An isolated 3.01 nm thick (111) slab of RuAl [Pm-3m] (35 atomic layers, both faces Al-terminated, 300 K, current along [1-21]) was studied in r2SCAN (remark: not checked against measurements), where its ballistic conductance per unit width G/W equals 34.2 G₀/nm, its ballistic conductance per unit cross-sectional area equals 0.880 ×10¹⁵ S/m², its (G_bal/A)/(G_bal/A)_bulk equals 0.643 and its σ/σ_bulk (same constant τ) equals 0.415.
Within r2SCAN, an isolated 1.09 nm thick (110) slab of Ir [Fm-3m] (8 atomic layers, with 9.5 N atoms/nm² adsorbed in an ordered layer on the top face, 300 K, current along [1-10]) (remark: not checked against measurements; the adsorbed layer is unstable against desorbing as molecules) is found to have a G_ball/W (ΔEF = -0.2 eV) of 20.1 G₀/nm, a G_ball/W (ΔEF = -0.1 eV) of 19.8 G₀/nm, a G_ball/W (ΔEF = +0.1 eV) of 19.9 G₀/nm and a G_ball/W (ΔEF = +0.2 eV) of 19.2 G₀/nm.
An isolated 0.71 nm thick (111) slab of Al3Sc [Pm-3m] (3 atomic layers, with 3.5 F atoms/nm² adsorbed in an ordered layer on the top face, 300 K, current along [10-1]) was studied in r2SCAN (remark: not checked against measurements), where its ballistic conductance per unit width G/W equals 2.44 G₀/nm, its ballistic conductance per unit cross-sectional area equals 0.268 ×10¹⁵ S/m², its (G_bal/A)/(G_bal/A)_bulk equals 0.468 and its σ/σ_bulk (same constant τ) equals 0.261.
Within PBEsol on rescaled r2SCAN geometries, an isolated 1.42 nm thick (100) slab of Mo [Im-3m] (9 atomic layers, 300 K, current along [001]) (remark: not checked against measurements) is found to have a ballistic conductance per unit width G/W of 18.0 G₀/nm, a ballistic conductance per unit cross-sectional area of 0.993 ×10¹⁵ S/m², a (G_bal/A)/(G_bal/A)_bulk of 0.756 and a σ/σ_bulk (same constant τ) of 0.427.
A free-standing 1.4 nm thick (111) film of Co [Fm-3m] (7 atomic layers, 300 K, current along [10-1]) was studied in PBEsol (remark: not checked against measurements), where its G_ball/W (ΔEF = -0.2 eV) equals 21.2 G₀/nm, its G_ball/W (ΔEF = -0.1 eV) equals 22.3 G₀/nm, its G_ball/W (ΔEF = +0.1 eV) equals 23.9 G₀/nm and its G_ball/W (ΔEF = +0.2 eV) equals 25.0 G₀/nm.
An isolated 0.67 nm thick (110) slab of Rh [Fm-3m] (5 atomic layers, with 9.8 N atoms/nm² adsorbed in an ordered layer on the top face, 300 K, current along [001]) was studied in RPBE on rescaled r2SCAN geometries (remark: not checked against measurements; functionals differ widely on its moments), where its ballistic conductance per unit width G/W equals 10.7 G₀/nm, its ballistic conductance per unit cross-sectional area equals 1.22 ×10¹⁵ S/m², its (G_bal/A)/(G_bal/A)_bulk equals 0.522, its σ/σ_bulk (same constant τ) equals 0.222 and its ballistic conductance relative to the clean film along the same crystal direction equals 0.783.
Within RPBE on rescaled r2SCAN geometries, an isolated 0.25 nm thick (110) slab of Cu [Fm-3m] (2 atomic layers, 300 K, current along [1-10]) (remark: not checked against measurements) is found to have a G_ball/W (ΔEF = -0.2 eV) of 3.96 G₀/nm, a G_ball/W (ΔEF = -0.1 eV) of 4.25 G₀/nm, a G_ball/W (ΔEF = +0.1 eV) of 4.63 G₀/nm and a G_ball/W (ΔEF = +0.2 eV) of 4.80 G₀/nm.
A free-standing 1.02 nm thick (100) film of RuSi [Pm-3m] (7 atomic layers, both faces Si-terminated, 300 K, current along [011]) was studied in RPBE on rescaled r2SCAN geometries (remark: not checked against measurements; functionals differ widely on its moments), where its ballistic conductance per unit width G/W equals 10.6 G₀/nm, its ballistic conductance per unit cross-sectional area equals 0.798 ×10¹⁵ S/m², its (G_bal/A)/(G_bal/A)_bulk equals 1.81 and its σ/σ_bulk (same constant τ) equals 0.887.